Calculated properties

We ran BEEF-vdW on CuFeGa2 (P4/mmm) and found that its DOS within ~0.2 eV of EF is 0.614 states/eV per atom, its ⟨vF⟩ is 3.719 10⁵ m/s, its spin polarization near the Fermi level is -47.79 % and its largest on-site spin moment is 1.836 μB.
When L12 PdCu3 (Pm-3m) (-3% uniaxial strain along [111]) is calculated with LDA (VWN), the DOS within ~0.2 eV of EF is 0.348 states/eV per atom and the ⟨vF⟩ is 7.084 10⁵ m/s.
We ran MGGAC on CrPt5 (Cmmm) and found that its DOS within ~0.2 eV of EF is 1.012 states/eV per atom, its spin polarization near the Fermi level is 38.39 % and its largest on-site spin moment is 3.124 μB.
When Cu4MnS5 (I-4) ((001) in-plane biaxial strain of -2%) is calculated with r2SCAN meta-GGA, the DOS within ~0.2 eV of EF is 0.514 states/eV per atom, the spin polarization near the Fermi level is 30.63 % and the largest on-site spin moment is 2.488 μB.
We ran DFT (PBEsol) on TiPtNiCd (I-4m2) (on the lattice of TiPtNiZn) and found that its DOS within ~0.2 eV of EF is 0.751 states/eV per atom, its ⟨vF⟩ is 1.500 10⁵ m/s and its largest on-site spin moment is 0.000 μB.
When L12 Ni3Sn (Pm-3m) (+1.2% uniaxial strain along [001]) is calculated with DFT (PBEsol) (remark: doubtful: the average over energy may be far from the value at the Fermi level itself, and can even change the other way), the DOS within ~0.2 eV of EF is 0.701 states/eV per atom.
We ran DFT-LDA on Br2Cl4CsRbRh (I-4m2) and found that its DOS within ~0.2 eV of EF is 0.953 states/eV per atom, its spin polarization near the Fermi level is -52.40 % and its largest on-site spin moment is 0.556 μB.
When Ga2Ni3Pd3 (Pmmm) is calculated with DFT (PBEsol), the DOS within ~0.2 eV of EF is 0.920 states/eV per atom, the spin polarization near the Fermi level is -38.60 %, the Hill-averaged shear modulus GH is 65.42 GPa, the Hill-averaged Young's modulus is 176.4 GPa, the largest on-site spin moment is 0.402 μB and the Poisson's ratio (Hill) is 0.348.
We ran vdW-DF-cx on CGeLaZn2 (Cmcm) and found that its DOS within ~0.2 eV of EF is 0.415 states/eV per atom.
We ran SOGGA on Cd4CuPd5 (P4/mmm) and found that its DOS within ~0.2 eV of EF is 0.272 states/eV per atom.
When Al4CoIr5 (P4/mmm) ((001) in-plane biaxial strain of +1%) is calculated with DFT-LDA, the DOS within ~0.2 eV of EF is 0.558 states/eV per atom, the spin polarization near the Fermi level is -58.31 %, the largest on-site spin moment is 1.840 μB, the strain energy Es is 2.440 meV per atom and the direction-averaged in-plane stress σip (positive for tension) is 3.246 GPa.
We ran HISS on HfTe (P-6m2) and found that its DOS within ~0.2 eV of EF is 0.072 states/eV per atom.
When As2PbSn (R3m) (+3.6% shear deformation between [11-20] and [1-100]) is calculated with rMS-RPBEl, the DOS within ~0.2 eV of EF is 0.459 states/eV per atom and the ⟨vF⟩ is 7.856 10⁵ m/s.
When AgPt4Zn3 (I4/mmm) is calculated with DFT (PBEsol), the DOS within ~0.2 eV of EF is 0.269 states/eV per atom.
When C2HfSi (Pmm2) is calculated with optB88-vdW, the DOS within ~0.2 eV of EF is 0.370 states/eV per atom and the ⟨vF⟩ is 5.833 10⁵ m/s.
When AgCu7 (P-6m2) is calculated with TASK, the DOS within ~0.2 eV of EF is 0.306 states/eV per atom.
We ran HSE12s on Ga2LaNi4Y (P-6m2) and found that its DOS within ~0.2 eV of EF is 0.471 states/eV per atom, its Hill-averaged shear modulus GH is 36.42 GPa, its Hill-averaged Young's modulus is 96.89 GPa, its elastic modulus C11 is 179.6 GPa, its elastic modulus C12 is 88.25 GPa and its elastic modulus C13 is 54.41 GPa.
We ran r2SCAN-L on C2TaV2 (Immm) and found that its DOS within ~0.2 eV of EF is 0.501 states/eV per atom.
We ran r2SCAN+rVV10 on CoNiRuSi6 (Imm2) (at a pressure of 9 GPa) and found that its DOS within ~0.2 eV of EF is 0.294 states/eV per atom.
We ran OFR2 on CrCuTa2 (P4/mmm) and found that its DOS within ~0.2 eV of EF is 0.902 states/eV per atom and its ⟨vF⟩ is 2.919 10⁵ m/s.
We ran HSE06 hybrid DFT on YCo2Sb2 (I4/mmm) and found that its DOS within ~0.2 eV of EF is 0.290 states/eV per atom, its spin polarization near the Fermi level is -11.16 % and its largest on-site spin moment is 1.125 μB.
We ran DFT-LDA on Pd5SnPb (P4/mmm) (+1% uniaxial strain along [001]) and found that its DOS within ~0.2 eV of EF is 0.261 states/eV per atom.
When Ti2MnIr2PdAl2 (P-4m2) (+1.6% biaxial strain in the (001) plane) is calculated with DFT (PBEsol), the DOS within ~0.2 eV of EF is 0.359 states/eV per atom and the direction-averaged in-plane stress σip (positive for tension) is 3.688 GPa.
When Ge2Mn6P (P-62m) (ferromagnetic order) is calculated with HSE06 hybrid DFT, the DOS within ~0.2 eV of EF is 0.161 states/eV per atom, the spin polarization near the Fermi level is 33.12 % and the largest on-site spin moment is 3.772 μB.
We ran r2SCAN+D3(BJ) on Nb3Te2 (I4/mmm) ([110] axis strained uniaxially by -0.75%) and found that its DOS within ~0.2 eV of EF is 0.450 states/eV per atom, its strain energy Es is 0.874 meV per atom and its σ_uniaxial (tensile > 0) is -1.567 GPa.
We ran mBEEF on MAX-phase CGaMo2 and found that its DOS within ~0.2 eV of EF is 0.533 states/eV per atom.
When Mn5Co (P-62m) (+3% shear strain between [0001] and [11-20]) is calculated with DFT-LDA, the DOS within ~0.2 eV of EF is 1.234 states/eV per atom.
We ran HSE06 hybrid DFT on InPt3 (I4/mmm) (uniaxially strained by +2.4% along [110], zero transverse strain) and found that its DOS within ~0.2 eV of EF is 0.569 states/eV per atom, its ⟨vF⟩ is 4.967 10⁵ m/s, its strain energy Es is 7.544 meV per atom and its σ_uniaxial (tensile > 0) is 5.831 GPa.
We ran DFT (PBEsol) on Li3Ag2Cu (Amm2) (-3% biaxial strain in the (001) plane, other dimensions held) and found that its DOS within ~0.2 eV of EF is 0.321 states/eV per atom, its strain energy Es is 11.30 meV per atom and its direction-averaged in-plane stress σip (positive for tension) is -4.361 GPa.
When AlMoTi2 (P4/mmm) is calculated with WC, the DOS within ~0.2 eV of EF is 0.655 states/eV per atom and the ⟨vF⟩ is 3.602 10⁵ m/s.
When PdSe2Zr6 (P-62m) (at a pressure of 10 GPa) is calculated with HSE06 hybrid DFT, the DOS within ~0.2 eV of EF is 0.364 states/eV per atom.
When CoMgPb (P4/nmm) is calculated with WC, the DOS within ~0.2 eV of EF is 0.763 states/eV per atom.